formula; space group; functional; result
Rb2PaI4Br2; C2/m; r2SCAN+rVV10; sizes of spin moments (with spin-orbit coupling, Pa) 0.90 μB
WMnFe4 intermetallic; F-43m, no. 216; r²SCAN; "sizes of spin moments (with spin-orbit coupling, W) 0.84 μB; sizes of spin moments (with spin-orbit coupling, Mn) 3.57 μB; sizes of spin moments (with spin-orbit coupling, Fe) 2.50 μB; net spin moment (with spin-orbit coupling) 12.07 μB per formula unit"